{"formula": "(0001) face of ruthenium with 25% of its hcp hollows filled by oxygen in a 2×2 superstructure", "case": "Si atom (bonded to 2 C and 2 Cl) of intact adsorbed SiMe2Cl2, coverage 0.99 per nm²", "xc": "r2SCAN ΔSCF on r2SCAN+rVV10 geometries", "remark": "not checked against measurements; at best metastable, as a reacted form is lower", "core-level Si 2p3/2 binding-energy shift (relative to Si bonded to 2 C and 2 Cl in gaseous SiMe2Cl2, after adding the adsorbate-free surface's work function) [eV]": -0.88, "initial-state part of the Si 2p3/2 shift (relative to Si bonded to 2 C and 2 Cl in gaseous SiMe2Cl2, after adding the adsorbate-free surface's work function) [eV]": 0.95, "final-state (screening) part of the Si 2p3/2 shift (relative to Si bonded to 2 C and 2 Cl in gaseous SiMe2Cl2, after adding the adsorbate-free surface's work function) [eV]": -1.83}
{"formula": "amorphous InGaZnO4 with 6.9 OH groups/nm²", "case": "Si atom (in H8NSi3; bonded to 2 H and N, and to O of the surface) of reacted trisilylamine (split into H8NSi3 (on O) and H (on Ga)), coverage 0.86 per nm²", "xc": "r2SCAN ΔSCF on r2SCAN+rVV10 geometries", "remark": "not checked against measurements; one small patch, and a learned potential made the glass; the surface is metastable, as it has a lower form; other products may be lower", "core-level Si 2p3/2 binding-energy shift (relative to Si bonded to 3 H and N in gaseous SiH3(NSi2H6)) [eV]": -0.94, "initial-state part of the Si 2p3/2 shift (relative to Si bonded to 3 H and N in gaseous SiH3(NSi2H6)) [eV]": 0.14, "final-state (screening) part of the Si 2p3/2 shift (relative to Si bonded to 3 H and N in gaseous SiH3(NSi2H6)) [eV]": -1.08}
{"formula": "clean (110)-oriented RuAl surface", "case": "Si atom (bonded to N and 3 C; one of 2 alike) of intact adsorbed SiMe3(NHSiMe3), coverage 1.00 per nm²", "xc": "PBEsol ΔSCF on r2SCAN+rVV10 geometries", "remark": "not checked against measurements; at best metastable, as a reacted form is lower; the hole is probably overscreened in this small cell", "core-level Si 2p3/2 binding-energy shift (relative to Si bonded to N and 3 C in gaseous SiMe3(NHSiMe3), after adding the adsorbate-free surface's work function) [eV]": -0.42}
{"formula": "amorphous SiO2 with 4.1 OH groups/nm²", "case": "Si atom (in C7H20NSi, which has no bond to the surface; bonded to 3 C and N) of reacted SiMe3(NEt2) (turned into C7H20NSi (with H from the slab, with no bond to the surface)), coverage 0.69 per nm²", "xc": "HSE06 ΔSCF on r2SCAN+rVV10 geometries", "remark": "not checked against measurements; one small patch, and a learned potential made the glass; the surface is metastable, as it has a lower form; other products may be lower", "core-level Si 2p3/2 binding-energy shift (relative to Si bonded to N and 3 C in gaseous SiMe3(NEt2)) [eV]": 1.08}
{"formula": "clean (0001) face of Al2O3 in the alpha phase", "case": "Si atom (in SiH2; bonded to 2 H, and to 3 O of the surface) of reacted SiH2Cl2 (split into SiH2 (on O) and 2 × Cl (on Al)), coverage 0.73 per nm²", "xc": "PBEsol ΔSCF on r2SCAN+rVV10 geometries", "remark": "not checked against measurements; other products may be lower", "core-level Si 2p3/2 binding-energy shift (relative to Si bonded to 2 H and 2 Cl in gaseous SiH2Cl2) [eV]": -2.30}
{"formula": "hydroxylated monoclinic HfO2(-111) surface (2.3 terminal OH/nm², 2.3 bridging OH/nm²)", "case": "Si atom (bonded to 2 H and Si, and to O of the surface) of intact adsorbed Si2H6, coverage 0.76 per nm²", "xc": "r2SCAN ΔSCF on r2SCAN+rVV10 geometries", "remark": "not checked against measurements", "core-level Si 2p3/2 binding-energy shift (relative to Si bonded to 3 H and Si in gaseous Si2H6) [eV]": -0.86, "initial-state part of the Si 2p3/2 shift (relative to Si bonded to 3 H and Si in gaseous Si2H6) [eV]": 0.73, "final-state (screening) part of the Si 2p3/2 shift (relative to Si bonded to 3 H and Si in gaseous Si2H6) [eV]": -1.59}
{"formula": "(110) surface of molybdenum with a 2×1 superstructure of oxygen in threefold hollows at half-monolayer coverage", "case": "Si atom (bonded to 4 F, and to O of the surface) of intact adsorbed SiF4, coverage 0.89 per nm²", "xc": "PBEsol ΔSCF on r2SCAN+rVV10 geometries", "remark": "not checked against measurements; partly dissociated, with a bond stretched by over 18%; at best metastable, as a reacted form is lower", "core-level Si 2p3/2 binding-energy shift (relative to Si bonded to 4 F in gaseous SiF4, after adding the adsorbate-free surface's work function) [eV]": -3.33}
{"formula": "clean NiSi(010) slab (Miller indices referred to the Pnma cell with b shortest)", "case": "Si atom (in FSi; bonded to F, and to Ni and 2 Si of the surface) of reacted SiF2 (split into FSi (on Ni and Si) and F (on Si)), coverage 0.89 per nm²", "xc": "r2SCAN ΔSCF on r2SCAN+rVV10 geometries", "remark": "not checked against measurements; the thin slab distorts; the surface is metastable, as it has a lower form; other products may be lower", "core-level Si 2p3/2 binding-energy shift (relative to Si bonded to 2 F in gaseous SiF2, after adding the adsorbate-free surface's work function) [eV]": -5.52, "initial-state part of the Si 2p3/2 shift (relative to Si bonded to 2 F in gaseous SiF2, after adding the adsorbate-free surface's work function) [eV]": -0.61, "final-state (screening) part of the Si 2p3/2 shift (relative to Si bonded to 2 F in gaseous SiF2, after adding the adsorbate-free surface's work function) [eV]": -4.91}